First-principles data

* CaAl2TiO6 (R32): DFT-PBEsol (remark: doubtful: it includes the strain energy of another functional's geometry) heat of formation -2.9 eV atom⁻¹